Ruddlesden-Popper distrontium titanate (I4/mmm), applied [001]–[110] shear of +2.25% / LAK / strain energy 1.619 meV/atom / stress in shear 1.646 GPa